Task: estimate the r2SCAN ΔSCF on r2SCAN+rVV10 geometries result for a surface Mo atom (bonded to 10 Mo, and to N of the adsorbate; 0.1 Å above the adsorbate-free surface's top heavy atom; one of 3 alike) beside the adsorbed product of the step NH2* → NH* + H* (earlier: NH2 is adsorbed alone) on clean Mo(110) surface (coverage 0.89 per nm²) (remark: the product may have lower forms).
Answer: molybdenum 3d5/2 electron binding energy below the Fermi level after calibration against a single experimental peak 227.91 eV, Mo 3d5/2 core-level shift with respect to the substrate line 0.02 eV, Mo 3d5/2 CLS in the initial-state approximation, relative to the substrate peak 0.14 eV and final-state component of the Mo 3d5/2 CLS (referenced to the substrate line) -0.12 eV